Simulation summary

At the PBEsol with a finer k-mesh on r2SCAN+rVV10 geometries level, a ferroelectric Pca2_1 ZrO₂(001) film sandwiched between Mo(110) electrodes under short-circuit conditions (8 cation planes thick, bcc Mo strained to fit the film, abrupt single-domain model, polarization counted from cubic fluorite, polarized from bottom to top, with one O moved from the film's outermost layer into the electrode at the top interface, one per 80 Å², neutral cell) (remark: the same calculation in r2SCAN+rVV10 missed its lab check) shows a reaction energy for oxygen transfer from the film into the electrode of 2.10 eV. At the PBEsol with a finer k-mesh on r2SCAN+rVV10 geometries level, a ferroelectric Pca2_1 Hf₀.₅Zr₀.₅O₂(001) film sandwiched between Au(111) electrodes under short-circuit conditions (8 cation planes thick, ordered alloy, fcc Au strained to fit the film, abrupt single-domain model, polarization counted from cubic fluorite, polarized from bottom to top, with one O moved from the film's outermost layer into the electrode at the bottom interface, one per 79 Å², neutral cell) (remark: the same calculation in r2SCAN+rVV10 missed its lab check; an electrode reconstructed; includes a change in the film far from the defect) shows a reaction energy for oxygen transfer from the film into the electrode of 3.06 eV. At the PBEsol on r2SCAN+rVV10 geometries level, a polar o-phase (Pca21) HfO₂ (001) layer between two grounded Co-terminated CoSi₂ (001) contacts (8 cation planes thick, fluorite-type CoSi2 strained to fit the film, abrupt single-domain model, polarization counted from cubic fluorite, polarized from bottom to top, with one O moved from the film's outermost layer into the electrode at the bottom interface, one per 52 Å², neutral cell) (remark: the same calculation in r2SCAN+rVV10 missed its lab check; the electrode is strained by up to 5.6%) shows a reaction energy for oxygen transfer from the film into the electrode of 2.68 eV. According to RPBE on r2SCAN+rVV10 geometries, a polar Pca2_1 ZrO₂(001) slab between the O faces of two RuO₂(100) electrodes shorted together (8 cation planes thick, rutile RuO2 strained to fit the film, abrupt single-domain model, polarization counted from cubic fluorite, polarized from bottom to top, with one O moved from the film's outermost layer into the electrode at the top interface, one per 80 Å², neutral cell) (remark: the same calculation in r2SCAN+rVV10 missed its lab check; an electrode reconstructed; an energy is sensitive to spin; the film's middle turned into the tetragonal phase) has a reaction energy for oxygen transfer from the film into the electrode of 4.37 eV. According to LDA on r2SCAN+rVV10 geometries, a polar o-phase (Pca21) HfO₂ (001) layer between two grounded Si-terminated MoSi₂ (001) contacts (8 cation planes thick, tetragonal MoSi2 strained to fit the film, abrupt single-domain model, polarization counted from cubic fluorite, polarized from bottom to top, with one O moved from the film's outermost layer into the electrode at the bottom interface, one per 52 Å², neutral cell) (remark: the same calculation in r2SCAN+rVV10 missed its lab check) has a reaction energy for oxygen transfer from the film into the electrode of 3.42 eV. At the RPBE on r2SCAN+rVV10 geometries level, a polar Pca2_1 ZrO₂(001) slab between the Ti faces of two TiN(111) electrodes shorted together (8 cation planes thick, rock-salt TiN strained to fit the film, abrupt single-domain model, polarization counted from cubic fluorite, polarized from bottom to top, with one O moved from the film's outermost layer into the electrode at the bottom interface, one per 80 Å², neutral cell) (remark: the same calculation in r2SCAN+rVV10 missed its lab check; an electrode reconstructed; the defect may be spread over several sites) shows a reaction energy for oxygen transfer from the film into the electrode of 0.46 eV.